DFT results

Compound  experiment  Method  Density [g/cm³]  Cohesive energy [eV/atom]  States at Fermi level [per eV per atom]
CoP3 skutterudite  density 4.41 g/cm³ (skutterudite, 298 K, X-ray density)  DFT-r2SCAN  4.44  4.23  0.015